a short-circuited thin-film capacitor of (001)-oriented P4mm BaTiO3 contacted by the RuO2 planes of two SrRuO3(001) electrodes (17 cation planes thick, ending in BaO, cubic perovskite SrRuO3 strained to fit the film, abrupt single-domain model, with Pb in place of all the outermost cations at its top interface, polarized away from the top interface) was studied in spin-polarized r2SCAN+rVV10 on geometries relaxed without spin (remark: the same calculation in HSE06 missed its lab check; a band edge is near the Fermi level in r2SCAN+rVV10, so carriers may spill into the film), where its n-type Schottky barrier with polarisation pointing away from the interface equals 0.84 eV, its electron barrier Φe at the interface with positive bound polarization charge equals 0.18 eV, its p-type SBH (polarization away from the interface) equals 1.37 eV and its depth of the valence-band maximum below the electrode Fermi level (P toward the interface) equals 2.03 eV.

Within r2SCAN, rock salt AlN with Y on 8.33% of the cation sites (stress-free, one quasi-random Al44Y4N48 cell) (remark: the same calculation in r2SCAN+rVV10 missed its lab check) is found to have an energy relative to the wurtzite phase of 378.3 meV per formula unit.

oxygen vacancy near the a-HfO2/a-InGaZnO4 interface (0.1 Å from interface 2 in a-InGaZnO4, coordinated by 2 Hf, 1 In and 1 Zn, EF at the a-InGaZnO4 VBM, chemical potential referenced to O2 molecules) was studied in HSE06 (remark: one site in one model; a nearby site is lower; a lower state of another sort isn't counted; a lower structure may be missing; not checked against measurements), where its E^f (q = +2) equals -2.31 eV.

A Zn atom (with a share of the trapped electrons; neighbours O at 1.96, 2.05 and 2.07 Å; nearest metal In at 2.67 Å; 2.99 Å from the defect) at interstitial H (charge -1; as a hydroxyl; nearest metals Ga at 2.4 Å, Zn at 2.6 Å, In at 2.9 Å, Zn at 3.0 Å and Zn at 3.0 Å) in amorphous In-Ga-Zn-O (In:Ga:Zn = 1:3:2) was studied in r2SCAN (remark: such values missed their lab check; a learned potential made the glass; metals trap two of the electrons, and in HSE06 such forms are almost never as stable as charge +1; includes a lasting rearrangement of the glass), where its zinc-67 quadrupolar coupling C_Q equals -17.2 MHz and its electric field gradient asymmetry parameter equals 0.61.

An added Al atom (bonded to 5 O at 1.75 to 2.08 Å; 3.4 Å into the monoclinic ZrO2(010) from the electrode's outer plane) at Al on Zr's site (3.4 Å into the monoclinic ZrO2(010) from the electrode's outer plane) in a stack of TiN(001)/monoclinic ZrO2(010)/TiN(001) capacitor with excess oxygen (5.5 atoms/nm²) was studied in LAK ΔSCF on r2SCAN geometries (remark: atoms' shifts narrowly missed their lab check; one small model of the interface; includes a wider rearrangement of the stack; atoms move off their sites; the oxide's binding energies are probably too high), where its XPS binding energy of Al 2p with respect to the Fermi level, calibrated to a single experimental line equals 74.41 eV.

the reaction SiHN(C(CH3)(NCH3))(CH3)* → Me-amd* + SiH* on Sc/Si-terminated ScSi(010) (axes c < a < b) (Me-amd: N,N'-dimethylacetamidinate) was studied in RPBE//rev-vdW-DF2 (remark: the program warned about an electronic state), where its energy barrier for the surface reaction from the adsorbed initial state equals 0.01 eV.

Within PBEsol, perovskite SrTiO3 with 1 substitutional Ca_Ti and 1 V_O in 4 formula units (T = 0 K, single domain, strain fixed at the zero-stress geometry, most favorable configuration found, SG Cm, pseudocubic a ≤ b ≤ c) (remark: the same calculation in r2SCAN+rVV10 missed its lab check; the perovskite cell is partly reconstructed; the cell is polar, so this may be a frozen ferroelectric's response; omits the quantum motion that keeps real SrTiO3 non-polar) is found to have an avg. static dielectric constant κ of 40.9, an εs along a of 45.5, an εb(0) of 60.9 and a c-axis static dielectric constant of 16.3.

Copper replacing tungsten at the 71-degree mixed (1/2)⟨111⟩ dislocation in W (space group Im-3m) (b = 1/2⟨111⟩, line direction ⟨111⟩, slip plane (110), defect spacing of 8.2 Å along the line) was studied in PBEsol, where its Cu nearest-neighbour distance in bulk equals 2.73 Å and its Löwdin partial charge of Cu in bulk material equals 0.65 e.